When SbTe [Fm-3m] is calculated with r2SCAN+rVV10, the net magnetic moment μ is 0.00 μB/atom.

We ran r2SCAN+rVV10 on Zr6ON2 [Pnnm] and found that its net magnetic moment μ is 0.00 μB/atom.

We ran r²SCAN on FeGa15Si16O48 [P31m] (remark: the magnetic order is undecided) and found that its net magnetic moment μ is 0.06 μB/atom.

When Li3Cu4Si2 [P-3m1] is calculated with r²SCAN, the net magnetic moment μ is 0.00 μB/atom.

When Hf3NiC [Cmcm] is calculated with r²SCAN, the net magnetic moment μ is 0.00 μB/atom.

When Ca2Ga2O5 [Ima2] is calculated with r2SCAN+rVV10, the net magnetic moment μ is 0.00 μB/atom.

When Tl2GeO3 [Cmc21] is calculated with r2SCAN+rVV10, the net magnetic moment μ is 0.00 μB/atom.

When La3SnO6 [R-3] is calculated with HSE, the net magnetic moment μ is 0.00 μB/atom.

When Cu8Sn3AsS12 [P1] is calculated with B3LYP, the net magnetic moment μ is 0.00 μB/atom.

When Ca2YNbO6 [P21/c] is calculated with r²SCAN, the net magnetic moment μ is 0.00 μB/atom.

We ran r2SCAN+rVV10 on Bi4P3Te [Pm] and found that its net magnetic moment μ is 0.00 μB/atom.

When alpha-disodium disilicate is calculated with r²SCAN, the net magnetic moment μ is 0.00 μB/atom.

When In2BiP [I-42d] is calculated with r2SCAN+rVV10, the net magnetic moment μ is 0.00 μB/atom.

We ran r2SCANh on Sr16Ge7O28(CO4) [P1] and found that its net magnetic moment μ is 0.00 μB/atom.

We ran r2SCAN+rVV10 on Hg8Cd3RuTe12 [P1] and found that its net magnetic moment μ is 0.00 μB/atom.

We ran GGA-PBEsol on DyPt2In [P63/mmc] (remark: 4f moments left out) and found that its net magnetic moment μ is 0.00 μB/atom.